Crystal	Case	Theory	Remark	E_elec(products) − E_elec(reactants) [eV]	ΔG_rxn (200 °C, each gas at 1 bar) [eV]	ΔG_rxn (300 °C, each gas at 1 bar) [eV]	ΔG_rxn (400 °C, each gas at 1 bar) [eV]
reaction 2 MoOCl4(g) + 7/2 SiH4(g) → MoSi2(s) + MoO2Cl2(g) + 3/2 SiCl4(g) + 7 H2(g)	-	r2SCAN+rVV10//rev-vdW-DF2	this method missed its lab check, putting depositions too far uphill	-5.77	-7.86	-8.24	-8.65
reaction Ni(CH2CHCH2)Cp(g) + 6 SiH2Cl2(g) → NiSi2(s) + CpH(g) + 4 SiHCl3(g) + CH3CHCH2(g) + 3 H2(g)	-	RPBE//rev-vdW-DF2	this method missed its lab check, putting depositions too far uphill	-2.07	-2.93	-3.11	-3.30
conversion of Rh(CH₂CHCH₂)₃(g) + 18 H₂O(g) into elemental Rh(s) + 9 CO₂(g) + 51/2 H₂(g)	-	RPBE//rev-vdW-DF2	this method missed its lab check, putting depositions too far uphill	6.67	-5.65	-7.29	-9.00
reaction 2 Ni(tmeda)Cl2(g) + SiH4(g) → Ni2Si(s) + 2 tmeda(g) + 4 HCl(g)	tmeda: tetramethylethylenediamine	rev-vdW-DF2	this method missed its lab check, putting depositions too far uphill	-0.53	-3.05	-3.53	-4.00
reaction 14 Mo(s) + Mo(CO)6(g) → 6 Mo2C(s) + 3 MoO2(s)	-	rev-vdW-DF2	this method missed its lab check, putting depositions too far uphill	-12.88	-11.18	-10.78	-10.40
reaction 3 Mo(PF3)6(g) + SiCl4(g) + 2 H2(g) → Mo3Si(s) + 18 PF3(g) + 4 HCl(g)	-	RPBE//rev-vdW-DF2	this method missed its lab check, putting depositions too far uphill	7.04	-6.92	-9.57	-12.15
the reaction Ir(CH2CHCHCH2)Cp(g) + 18 H2O(g) → Ir(s) + 9 CO2(g) + 47/2 H2(g)	-	rev-vdW-DF2	this method missed its lab check, putting depositions too far uphill	6.44	-4.38	-5.79	-7.26
reaction 2 Al(CH3)3(g) + MoO2I2(g) → Mo(s) + 2 AlI(g) + 2 CO(g) + H2(g) + 4 CH4(g)	-	rev-vdW-DF2	this method missed its lab check, putting depositions too far uphill	3.05	-0.56	-1.25	-1.92